{"formula": "single Zr-for-Ni substitution 4.3 Å under the terminating Al plane of NiAl(100)", "xc": "rev-vdW-DF2", "vertical position of Zr above the clean surface's outermost atoms [Å]": -4.05, "Zr offset from the lattice site [Å]": 0.25, "nearest Zr–Ni separation [Å]": 2.59, "nearest Zr–Al separation [Å]": 2.72, "Bader effective charge of Zr [e]": 0.80, "maximum host-atom displacement Δr_max [Å]": 0.61}
{"formula": "single Zr dopant replacing a host atom 4.0 Å under the Rh(110) surface", "xc": "rev-vdW-DF2", "vertical position of Zr above the clean surface's outermost atoms [Å]": -3.85, "Zr offset from the lattice site [Å]": 0.10, "nearest Zr–Rh separation [Å]": 2.69, "Bader effective charge of Zr [e]": 1.58, "maximum host-atom displacement Δr_max [Å]": 0.12}